According to PBEsol, tetragonal Zn₂Ni₂PtIrTi₂ (P4̄m2, #115) has an average volume per atom of 13 A^3/atom. At the PBEsol level, CsCl-type cobalt monosilicide (-1.6% uniaxial strain along [001]) shows an average volume per atom of 10 A^3/atom. According to PBEsol, rhombohedral Ca-Y-Ga compound CaY₃Ga₈ (R3m, #160) has an average volume per atom of 19 A^3/atom. At the HSE06+D3(BJ) level, monoclinic C₂H₆Hg (P2₁/c, #14) shows an average volume per atom of 11 A^3/atom. At the PBEsol level, ScAl2BN4 (P2/m) shows an average volume per atom of 9 A^3/atom. At the PBEsol level, tetragonal BaAl₂SnO₆ (barium aluminum tin oxide) (P4/mmm, #123) (at 4 GPa) shows an average volume per atom of 10 A^3/atom. At the MACE-MPA-0 (machine-learned potential) level, tetragonal Cu₃BiO₄ (copper bismuth oxide) (I4̄2m, #121) shows an average volume per atom of 12 A^3/atom. At the BLYP level, trigonal lithium hexafluorostannate (P3̄1m, #162) shows an average volume per atom of 12 A^3/atom.